1. monoclinic HfO2, fluorine substitutional on oxygen next to a lanthanum substitutional on hafnium, charge -1, spin 1/2, on the O site with 3 Hf at a mean 2.08 Å, about C1 symmetry, nucleus: Hf with 7 O at 2.05 to 2.23 Å, 3.36 Å from the atom with the most spin: HSE06 (remark: this charge is never the stable one) net spin on the atom (in its Voronoi cell) 0.029 electrons, net s spin on the atom (in its PAW sphere) 0.001 electrons, net d spin on the atom (in its PAW sphere) 0.029 electrons
2. the aqueous cleavage of the Hf-N bond of HfF3-NH2 (a cluster model of the oxidised surface of a nitride of Hf) by water, 3 further explicit waters, in pure water, hydrolysis: LC-ωPBE-D3(BJ)/SMD//B3LYP-D4 (remark: this method missed its lab check; includes the metal's uptake of water; the metal may hold too few waters) Gibbs energy of the reactant complex relative to the separated reactants (25 °C) -157.4 kJ/mol, Gibbs energy of the transition state relative to the separated reactants (Hf-N breaks, 25 °C) -107.9 kJ/mol, Gibbs energy of the product complex relative to the separated reactants (25 °C) -160.5 kJ/mol
3. indium gallium oxide (amorphous, 3 In per 1 Ga), In atom (bonded to 5 O; to 6 O without the defect; 2.57 Å from the defect) at an O vacancy (charge 0; the missing O was bonded to 3 In; nearest metals In at 1.6 Å, In at 2.2 Å, In at 2.6 Å, In at 2.8 Å and Ga at 3.0 Å): r2SCAN (remark: not checked against measurements; a learned potential made the glass; with the core hole its sign may differ) initial-state In 1s binding-energy shift (relative to its element's mean in the defect-free film) 0.55 eV, initial-state In 1s binding-energy shift (relative to the same atom without the defect) 0.38 eV
4. otherwise bare GaP(110) surface, reaction H* + H* → H2(g) (recombinative desorption) at two bonded surface atoms (Ga-H and P-H), 1.25 nm² supercell: transition-state theory on RPBE//r2SCAN+rVV10 (remark: r2SCAN+rVV10 missed its lab check on barriers; a higher saddle may lie on the way) log10 of the rate constant of crossing the barrier in s⁻¹ (400 °C) 1.6, log10 of the rate constant of crossing the barrier in s⁻¹ (550 °C) 3.7, log10 of the rate constant of crossing the barrier in s⁻¹ (700 °C) 5.2